{"compound": "trigonal intermetallic CoPt", "space_group": "P-3m1", "experiment": "CoPt (P4/mmm): formation enthalpy -26.8 kJ/mol (ordered)", "method": "DFT-PBEsol", "E_f [eV per atom]": -0.01}
{"compound": "monoclinic MnGeO3 (manganese metagermanate)", "space_group": "C2/c", "system": "(001) facet, 7.7 Å thick film", "method": "HISS", "remark": "not the ground state", "calculated bandgap [eV]": 2.95}
{"compound": "ScAg2Zn", "space_group": "P4mm", "system": "(110) surface, 7.0 Å film", "method": "DFT-r2SCAN", "vacuum work function [eV]": 3.83}
{"compound": "hexagonal Ca3WN3 (calcium tungsten nitride)", "space_group": "P63/m", "system": "(0001) facet, 5.0 Å thick film", "method": "DFT-PBEsol", "near-Fermi-level density of states (DOS, window half-width ≈ 0.2 eV) [states/eV per atom]": 0.663}
{"compound": "C14 Be2W", "space_group": "P63/mmc", "system": "neutral Be-on-W antisite, 36-atom cell", "method": "DFT-r2SCAN", "near-Fermi-level density of states (DOS, window half-width ≈ 0.4 eV) [states/eV per atom]": 0.246}
{"compound": "VRu2Zn", "space_group": "Fm-3m", "system": "neutral Ru vacancy, 32-atom cell", "method": "DFT-r2SCAN", "near-Fermi-level density of states (DOS, window half-width ≈ 0.4 eV) [states/eV per atom]": 0.762}
{"compound": "rhombohedral intermetallic Pt2NiAg", "space_group": "R-3m", "system": "(11-20) facet, 6.8 Å thick film", "method": "DFT-PBEsol", "vacuum work function [eV]": 4.69}
{"compound": "triclinic Be4Cd2SSe5", "space_group": "P1", "method": "PET-OMAD-S (machine-learned potential)", "E_f [eV per atom]": -0.73}
{"compound": "orthorhombic CoCrAs2 (cobalt chromium arsenide)", "space_group": "Pmn21", "system": "(010) facet, 10.7 Å thick film", "method": "HISS", "total magnetic moment per atom [Bohr magnetons per atom]": 1.10}
{"compound": "cubic intermetallic ScNi2Ga", "space_group": "Fm-3m", "system": "(110) facet, 10.5 Å thick film", "method": "DFT (LDA)", "vacuum work function [eV]": 4.09}
{"compound": "monoclinic PbO2 (lead dioxide)", "space_group": "C2/m", "experiment": "PbO2 (plattnerite, P42/mnm): formation enthalpy -277.4 kJ/mol, or -0.9584 eV/atom (298.15 K)", "method": "MACE-MPA-0 (machine-learned potential)", "E_f [eV per atom]": -0.98}
{"compound": "hexagonal intermetallic Ca2LaGa6", "space_group": "P6/mmm", "system": "(10-10) facet, 19.1 Å thick film", "method": "DFT-PBEsol", "surface formation energy [J/m²]": 1.21}
{"compound": "monoclinic S3SbY", "space_group": "P21/m", "method": "DFT-HSE06", "calculated minimum direct energy gap [eV]": 1.514, "hole effective mass m_h* harmonically averaged over directions [m₀]": 0.651}
{"compound": "orthorhombic Ba2CuO3 (barium copper oxide)", "space_group": "Immm", "system": "F_O (next to 2 Cu), 1 out of 15", "method": "DFT-HSE06", "near-Fermi-level density of states (DOS, window half-width ≈ 0.4 eV) [states/eV per atom]": 0.019}
{"compound": "trigonal CGeNbZr", "space_group": "P-3m1", "method": "PET-OMat-S (machine-learned potential)", "lowest optical phonon frequency at Γ (imaginary shown as negative) [cm-1]": 89.49}
{"compound": "orthorhombic Ge2Si2Ti5W", "space_group": "Cmmm", "system": "(100) facet, 5.3 Å thick film", "method": "r2SCAN+SOC", "near-Fermi-level density of states (DOS, window half-width ≈ 0.2 eV) [states/eV per atom]": 0.909}
{"compound": "hexagonal intermetallic Ni2Sn3", "space_group": "P63/mmc", "system": "(0001) facet, 12.4 Å thick film", "method": "TASK", "remark": "doubtful", "near-Fermi-level density of states (DOS, window half-width ≈ 0.2 eV) [states/eV per atom]": 0.432}
{"compound": "tetragonal CaBi2O6 (calcium bismuth oxide)", "space_group": "P42/mnm", "system": "Vac_O⁰ (site 1 of 2), periodic cell with 36 atoms", "method": "DFT-r2SCAN", "calculated highest occupied to lowest unoccupied eigenvalue gap [eV]": 0.000}
{"compound": "hexagonal Ti4GaAlN2 (titanium gallium aluminum nitride)", "space_group": "P-6m2", "system": "Vac_Ti⁰ (site 1 of 2), periodic cell with 32 atoms", "method": "DFT-r2SCAN", "near-Fermi-level density of states (DOS, window half-width ≈ 0.4 eV) [states/eV per atom]": 0.403}
{"compound": "W6IrCo", "space_group": "Pm-3", "method": "PBEsol+DMFT", "largest local d moment surviving at long times in the paramagnet [μB]": 0.464, "max. instantaneous d moment [μB]": 1.565}
{"compound": "orthorhombic intermetallic Au6Ag5Cu", "space_group": "Immm", "system": "(001) facet, 6.1 Å thick film", "method": "DFT (LDA)", "remark": "doubtful", "near-Fermi-level density of states (DOS, window half-width ≈ 0.2 eV) [states/eV per atom]": 0.347}
{"compound": "ZrGe3", "space_group": "Cmcm", "system": "(001) surface, 9.6 Å film", "method": "HLE16", "vacuum work function [eV]": 4.92}
{"compound": "tetragonal intermetallic CoPtCuAl5", "space_group": "P4mm", "method": "DFT-r2SCAN", "E_f [eV per atom]": -0.44}
{"compound": "L12 zirconium trialuminide", "system": "(111) facet, 7.1 Å thick film", "method": "DFT-PBEsol", "near-Fermi-level density of states (DOS, window half-width ≈ 0.2 eV) [states/eV per atom]": 0.490}